First-principles data

WMoSe4 [P-3m1], holes
functional: HSE06 with spin–orbit coupling
thermopower at 600 K for a doping level of 1e+18 cm⁻³: 584 μV/K
thermopower at 600 K for a doping level of 1e+19 cm⁻³: 386 μV/K
thermopower at 600 K for a doping level of 1e+20 cm⁻³: 190 μV/K
thermopower at 600 K for a doping level of 1e+21 cm⁻³: 60 μV/K

defect chalcopyrite zinc indium telluride, valence-band holes
functional: r2SCAN with spin–orbit coupling
thermopower at 600 K for a doping level of 1e+18 cm⁻³: 565 μV/K
thermopower at 600 K for a doping level of 1e+19 cm⁻³: 370 μV/K
thermopower at 600 K for a doping level of 1e+20 cm⁻³: 189 μV/K
thermopower at 600 K for a doping level of 1e+21 cm⁻³: 67 μV/K

Sr2CaSe3 [P-3m1], n-type carriers
functional: HSE06 with spin–orbit coupling
thermopower at 600 K for a doping level of 1e+18 cm⁻³: -577 μV/K
thermopower at 600 K for a doping level of 1e+19 cm⁻³: -379 μV/K
thermopower at 600 K for a doping level of 1e+20 cm⁻³: -191 μV/K
thermopower at 600 K for a doping level of 1e+21 cm⁻³: -58 μV/K

SnSiP3 [Pnma], valence-band holes
functional: HSE06 with spin–orbit coupling
thermopower at 600 K for a doping level of 1e+18 cm⁻³: 0 μV/K
thermopower at 600 K for a doping level of 1e+19 cm⁻³: 0 μV/K
thermopower at 600 K for a doping level of 1e+20 cm⁻³: -1 μV/K
thermopower at 600 K for a doping level of 1e+21 cm⁻³: -4 μV/K